Within DFT-HSE06, hexagonal ordered LaNiGe0.5Si0.5(11-20) surface (P-6m2) (slab thickness = 8.1 Å) is found to have a workfunction of 3.60 eV. Within DFT-r2SCAN, Hf4P5 (I4/m) is found to have a reflectance at 589 nm of 38.02 %, a refractive index at 589 nm of 3.241, a k at 589 nm of 1.711, a refractive index at 193 nm of 1.903 and a k at 193 nm of 2.206. monoclinic Sr2ZnNP (P21/m) was studied in DFT-PBEsol, where its volumetric mass density equals 4.478 g/cm3, its avg. NN distance r_NN equals 2.252 Å, its length of lattice vector a equals 6.749 Å, its cell length b equals 3.919 Å, its lattice parameter c equals 8.411 Å and its lattice angle β of the conventional cell equals 107.8 °. Within DFT (LDA), substitutional titanium on the vanadium site (site 5 of 5) in triclinic V5O12 (P1) (20% Ti substitution) is found to have a cell spin magnetic moment of 0.000 μB and a highest spin moment of any atom of 0.000 μB. Substitutional barium on the calcium site in tetragonal CaSc2In3 (P4/mmm) (site fraction 1/4) was studied in HSE12s, where its near-Fermi-level density of states (DOS, window half-width ≈ 0.4 eV) equals 0.541 states/eV per atom. tetragonal Mg2NiAg (P4/mmm) was studied in PBEsol+DMFT, where its maximum long-time d-shell magnetic moment in the paramagnetic phase equals 0.084 μB and its largest instantaneous d-shell moment m_inst equals 0.866 μB. orthorhombic Pt3AgO6 (Cmmm) was studied in DFT-r2SCAN (remark: doubtful), where its near-Fermi-level density of states (DOS, window half-width ≈ 0.4 eV) equals 0.369 states/eV per atom. Within DFT-PBEsol, fergusonite LuNbO4(010) surface (C2/c) (slab thickness = 16.2 Å) is found to have a VBM depth below vacuum of 7.18 eV. tetragonal Mn2FePdNi2(110) surface (P4mm) (slab thickness = 7.7 Å) was studied in DFT-r2SCAN, where its workfunction equals 4.48 eV. trigonal MgSc2SnO6(10-10) surface (P-3m1) (slab thickness = 5.8 Å) was studied in rigid-ion Morse (force field), where its γ_surf equals 0.94 J m-2. Within vdW-DF-C09, orthorhombic Ni2BiSbO8 (Imm2) (remark: doubtful: it includes the strain energy of another functional's geometry) is found to have a formation enthalpy of -0.96 eV/atom. Substitutional molybdenum on the iron site (next to 4 Fe and 4 Si) in gupeiite (Fe3Si) (16.7% Mo substitution) was studied in DFT-PBEsol, where its length of lattice vector a equals 5.653 Å, its mean dopant–neighbour distance over the 8 closest atoms equals 2.502 Å and its relative change in volume per atom equals 6.914 %. The (010) surface of HgZnTe2 (Pna21) (8.9 Å film) was studied in DFT-PBEsol, where its γ_surf equals 0.21 J m-2. Within DFT-r2SCAN, O substituting for N (next to 2 Ge and 2 Si) in SnGe2Si3N8 (Imm2) (1 in 16) is found to have a length of lattice vector a of 5.735 Å, a cell length b of 5.809 Å, a lattice parameter c of 8.199 Å, a mean dopant–neighbour distance over the 4 closest atoms of 2.094 Å and a relative change in volume per atom of 1.441 %. tetragonal Pd3Cu2(001) surface (P4/mmm) (slab thickness = 9.0 Å) was studied in DFT-HSE06, where its calculated VBM–CBM gap equals 0.00 eV. orthorhombic NaO(010) surface (Immm) (slab thickness = 12.1 Å) was studied in DFT-HSE06, where its calculated direct gap E_g,dir equals 2.926 eV. Within r2SCAN+SOC, tetragonal PtGaAl4 (I41/amd) is found to have a calculated VBM–CBM gap of 0.00 eV. Within DFT-r2SCAN, Bi substituting for As (site 1 of 2) in MgHfAs2 (R3m) (1 in 32) is found to have a length of lattice vector a of 3.852 Å, a lattice parameter c of 19.72 Å, a mean dopant–neighbour distance over the 6 closest atoms of 2.926 Å and a relative change in volume per atom of 1.047 %. Within DFT-HSE06, a neutral O vacancy in CrOF3 (P41) (40-atom cell) is found to have a mean radial shift ⟨Δr⟩ of the defect's first neighbours (negative if inward) of 0.645 Å and a largest host-atom relaxation distance of 0.648 Å. tetragonal Ti4AgGa3 (P4/mmm) was studied in DFT-PBEsol, where its average volume per atom equals 15.4 Å3/atom. Within DFT-HSE06, rhombohedral CuNi2GeO6 (R3) (remark: doubtful) is found to have a highest spin moment of any atom of 1.711 μB. Within DFT-PBEsol, a neutral hydrogen interstitial in cryolite-type Na3FeF6 (40-site supercell, all Δμ = 0 relative to the elemental phases) is found to have an E_f of 0.39 eV. Within DFT (LDA), monoclinic Sc4IrCu2In (C2/m) is found to have a near-Fermi-level density of states (DOS, window half-width ≈ 0.4 eV) of 0.677 states/eV per atom. orthorhombic SrZnGa2 (Cmcm) was studied in PET-OMAD-S (machine-learned potential) (remark: without LO-TO splitting), where its maximum zone-center phonon frequency (no LO-TO splitting) equals 204 cm-1. tetragonal CoNi2 (I41/amd) was studied in DFT-PBEsol, where its shear sound speed (polycrystalline) equals 3.541 km/s and its elastic-constant Debye temperature T_D equals 538.4 K. monoclinic Co3CuAu5In6 (Cm) (dopants on nearby sites) was studied in HISS, where its near-Fermi-level density of states (DOS, window half-width ≈ 0.4 eV) equals 0.213 states/eV per atom, its spin polarization P close to the Fermi level equals -13.15 % and its highest spin moment of any atom equals 1.988 μB. Substitutional nickel on the copper site in tetragonal V2CuAl (P4/mmm) (site fraction 1/8) was studied in BEEF-vdW, where its substitution energy equals -0.50 eV. tetragonal RuPd2NiGe2(001) surface (P42/nmc) (slab thickness = 19.1 Å) was studied in DFT-r2SCAN, where its workfunction equals 4.64 eV. Within DFT-HSE06, substitutional lanthanum on the niobium site in Nb2AlC MAX phase (site fraction 1/16) is found to have a near-Fermi-level density of states (DOS, window half-width ≈ 0.4 eV) of 0.295 states/eV per atom. Within HISS, the (010) surface of Au2Al (Cmc21) (4.4 Å film) is found to have a near-Fermi-level density of states (DOS, window half-width ≈ 0.2 eV) of 0.252 states/eV per atom. Within TM, an ultrathin sheet of monoclinic ordered W0.5Mo0.5S1.5Se0.5 (P2/m) (1 monolayer) is found to have a calculated direct gap E_g,dir of 1.711 eV. A neutral zinc monovacancy in CsCl-type ScZn (supercell size: 32 atoms, chemical potential limit: Sc-rich) was studied in DFT-PBEsol, where its E_f equals 0.93 eV.